First-principles data

Crystal & Case & Theory & Remark & Surface energy (mean of both faces, relative to the crystal and free H2O at 0 K) [J m⁻²] & Total energy referenced to the bulk monoclinic (P21/c) crystal and isolated H2O molecules at T = 0 K [meV per cation] \\
\hline
Pca2_1 Hf0.5Zr0.5O2 (011) slab in vacuum (12 cation layers) & [001] polar axis, Hf and Zr on alternating atomic planes, adsorption of 3 H2O per face plus transfer of 1 H⁺ from the positive to the negative face in each 37 Å² cell & r2SCAN+rVV10 & not checked against measurements & -0.11 & 17.2 \\